| formula | case | method | remark | result |
|---|---|---|---|---|
| O-deficient, Ba-doped monoclinic ZrO2 (P21/c), 3.12% of cation sites holding Ba and 1.56% of O sites empty for charge neutrality | εxx = εyy = +1% referred to the polar phase's (001) plane, this phase's own lowest-energy orientation, one SQS realization, Zr31BaO63 | r²SCAN+rVV10 | - | effective coordination number of Ba 5.9; average length of bonds to Ba 2.566 Å; effective coordination number of Zr 6.6; average length of bonds to Zr 2.147 Å; effective coordination number of O 3.4; average length of bonds to O 2.148 Å |
| bare copper(111) versus amorphous SiO2, OH coverage 4.1 nm⁻² | initial uptake of bis(cyclopentadienyl)cobalt after the inhibitor acetic acid (100 Pa; a layer with a one-molecule gap in each cell wherever it stays), precursor pressure of 10 Pa | transition-state theory on optB88-vdW//r²SCAN+rVV10 (no better than guessing on published processes) | r2SCAN+rVV10 missed its lab check on sticking probabilities; first steps on ideal surfaces, not a film's selectivity; one patch of a glass that a learned potential made; the slab has a lower form; this approach missed its lab check on selectivity; uptake on Cu(111) is rough | log10 of the uptake selectivity for Cu(111) over SiO2 (ratio of rates) at 150 °C -6.3 |
| one excess Al atom in hydrogenated a-SiCN at 39 at.% H | lowest-energy site per supercell, averaged over supercells | r²SCAN+rVV10 on r²SCAN geometries | not checked against measurements; the glass is a bond-switching model; charge or spin leaves the guest in some cells | (+/0) thermodynamic transition level above the valence band edge 2.41 eV |
| solid Ti2(C6H15NSi)2(NMe2)4 (C6H15NSi has SMILES CC[Si]([N-2])(CC)CC) | molecular crystal, space group P21/c, 2 formula units per primitive cell | r²SCAN-D4//rev-vdW-DF2 | the same calculation in rev-vdW-DF2 missed its lab check on differences between like compounds; melting and decomposition are ignored; this method overstates metal-organics' vapor pressures, on average over tenfold | log10(p_vap/Pa) at 25 °C -5.4; log10(p_vap/Pa) at 200 °C 2.9; log10(p_vap/Pa) at 250 °C 4.2; log10(p_vap/Pa) at 300 °C 5.3; sublimation temperature at 1 Torr vapor pressure 448 K |